Task: estimate the HSE06 result for the H_i defect in zinc-blende ZnS (F-43m, cubic) (total magnetic moment 0 μB for q = +1 and 1 μB for q = 0) (remark: a lower electronic state was found; one charge is never the lowest (negative U); one vibration describes it poorly; such values missed their lab check).
Answer: Huang–Rhys factor on the q = +1 potential energy surface, starting from the q = 0 structure 120, effective phonon energy ħΩ in charge state +1, along the +1/0 configuration coordinate 27 meV and effective phonon energy ħΩ in charge state 0, along the +1/0 configuration coordinate 27 meV

Q: What does r²SCAN give for the B_i defect in cubic BN (F-43m, cubic) (total magnetic moment 1 μB for q = +2 and 0 μB for q = +1) (remark: one charge is never the lowest (negative U); one vibration describes it poorly; such values missed their lab check)?
A: The Huang–Rhys factor on the q = +2 potential energy surface, starting from the q = +1 structure is 12, the effective phonon energy ħΩ in charge state +2, along the +2/+1 configuration coordinate is 87 meV, the Huang–Rhys factor on the q = +1 potential energy surface, starting from the q = +2 structure is 28 and the effective phonon energy ħΩ in charge state +1, along the +2/+1 configuration coordinate is 91 meV.

Q: What does HSE06 give for interstitial B in α-quartz SiO2 (P3221) (net spin 1 μB at charge +2 and 0 μB at charge +1, in a metastable form at charge +1) (remark: one charge is never the lowest (negative U); one vibration describes it poorly; such values missed their lab check)?
A: The Huang–Rhys factor on the q = +2 potential energy surface, starting from the q = +1 structure is 72, the effective phonon energy ħΩ in charge state +2, along the +2/+1 configuration coordinate is 41 meV, the Huang–Rhys factor on the q = +1 potential energy surface, starting from the q = +2 structure is 71, the effective phonon energy ħΩ in charge state +1, along the +2/+1 configuration coordinate is 31 meV and the PL FWHM (0 K, electron capture, initial charge +2) is 0.55 eV.

Q: What does HSE06 give for the O_As defect in zinc-blende GaAs (F-43m, cubic) (total magnetic moment 1 μB for q = 0 and 0 μB for q = -1) (remark: one charge is never the lowest (negative U); one vibration describes it poorly; from an extrapolated curve; such values missed their lab check)?
A: The Huang–Rhys factor on the q = 0 potential energy surface, starting from the q = -1 structure is 64.

Q: What does HISS give for the N_O–V_O complex in m-HfO2 (on O bonded to 3 Hf at 2.08 Å on average and O bonded to 3 Hf at 2.08 Å on average, magnetization 0 μB per cell at charge +3 and 1 μB per cell at charge +2, not the lowest-energy form at charge +3) (remark: a lower electronic state was found; one charge is never the lowest (negative U); one vibration describes it poorly; such values missed their lab check)?
A: The Huang–Rhys factor on the q = +3 potential energy surface, starting from the q = +2 structure is 37, the effective phonon energy ħΩ in charge state +3, along the +3/+2 configuration coordinate is 66 meV, the Huang–Rhys factor on the q = +2 potential energy surface, starting from the q = +3 structure is 99 and the effective phonon energy ħΩ in charge state +2, along the +3/+2 configuration coordinate is 38 meV.

Q: What does DD-r2SCAN give for the C_O–H_i complex in beta-Ga2O3 (oxygen site having 3 gallium neighbours, mean distance 1.91 Å, excess of spin-up over spin-down worth 0 μB at charge +1 and 1 μB at charge 0, charge +1 relaxed to a metastable form) (remark: a lower electronic state was found; one charge is never the lowest (negative U); one vibration describes it poorly; such values missed their lab check)?
A: The Huang–Rhys factor on the q = +1 potential energy surface, starting from the q = 0 structure is 32, the effective phonon energy ħΩ in charge state +1, along the +1/0 configuration coordinate is 80 meV and the effective phonon energy ħΩ in charge state 0, along the +1/0 configuration coordinate is 61 meV.